DFT results

| formula | symmetry | theory | volume [Å³ per atom] |
|---|---|---|---|
| Ir2Rh4Al3Ga3 | Pmmm | CHGNet 0.3.0 (machine-learned potential) | 14 |
| Zr4Pd7Ge6 | Im-3m | DFT-PBEsol | 16 |